Computed values

* Ge solute at the (10-13)[1-210] symmetrical tilt grain boundary in hcp Ru, substitutional at the most compressed Ru site, one solute per 0.67 nm²: r2SCAN (remark: this method missed its lab check) E_seg relative to a substitutional site in bulk Ru (negative if bound) -0.34 eV